First-principles data

Al8SbAs7 (F-43m), Na on Al's site, an ordered alloy, on the 16e site with 4 As neighbours at a mean 2.48 Å | DD-RSH-CAM | emission width at 300 K (electron capture at charge -1): 0.26 eV
MgZn7Se8 (F-43m), Cr on Zn's site, an ordered alloy, on the 4b site with 4 Se neighbours at a mean 2.47 Å | HSE06 (remark: this method missed its lab check on levels) | emission width at 300 K (electron capture at charge +1): 0.33 eV
In3AlAs4 (P-43m), Ag on Al's site, an ordered alloy | HSE06 | emission width at 300 K (electron capture at charge -1): 0.21 eV